According to r2SCAN, an In atom (bonded to 6 O at 2.10 to 2.44 Å) in amorphous In-Zn-O with In:Zn = 5:1 (defect-free, melt-quenched sample 7) (remark: such values missed their lab check, which had only other elements; a learned potential made the glass) has a ¹¹⁵In C_Q of -235 MHz and a quadrupolar asymmetry parameter ηQ of 0.86.

According to HSE06 on r2SCAN geometries, an In atom (neighbours O at 2.05, 2.22, 2.22, 2.23 and 2.60 Å; H at 1.88 Å; nearest metal In at 3.18 Å; 1.88 Å from the defect) at an O vacancy holding one H (charge +1; as H on metal; the missing O was bonded to 3 In and 1 Zn; nearest metals In at 2.1 Å, In at 2.2 Å, In at 2.5 Å, Zn at 2.7 Å and In at 3.6 Å) in amorphous In-Zn-O with In:Zn = 2:1 (remark: such values missed their lab check, which had only other elements; a learned potential made the glass; includes a lasting rearrangement of the glass) has a ¹¹⁵In C_Q of -268 MHz and a quadrupolar asymmetry parameter ηQ of 0.38.

At the r2SCAN level, an In atom (bonded to 6 O at 2.10 to 2.52 Å) in a-In–Ga–Zn–O with cation ratio In:Ga:Zn = 3:2:1 (defect-free, melt-quenched sample 7) (remark: such values missed their lab check, which had only other elements; a learned potential made the glass; the sign means little, as η is near 1) shows a ¹¹⁵In C_Q of -199 MHz and a quadrupolar asymmetry parameter ηQ of 0.94.

According to HSE06 on r2SCAN geometries, an In atom (bonded to 5 O; 3.24 Å from the defect) at an O vacancy holding one H (charge +1; as H on metal; the missing O was bonded to 2 In and 1 Ga; nearest metals Ga at 1.8 Å, In at 2.1 Å, In at 2.6 Å, In at 3.2 Å and In at 3.7 Å) in a-In–Ga–Zn–O with cation ratio In:Ga:Zn = 3:1:1 (remark: such values missed their lab check, which had only other elements; a learned potential made the glass) has a ¹¹⁵In C_Q of -173 MHz.